First-principles data

Compound  Space group  Theory  Normalized volume derivative of the magnetic moment, (V/M)(dM/dV)  Inverse volume compressibility [GPa]
Ni5Co  P4/mmm, tetragonal  DFT-r2SCAN  0.53  223
Mn2WV3  P4/mmm, tetragonal  DFT-r2SCAN  2.20  126
Al2PtIr  P4/mmm, tetragonal  DFT-r2SCAN  4.22  223
AlRu3Mn2  Cmmm, orthorhombic  DFT-r2SCAN  1.00  212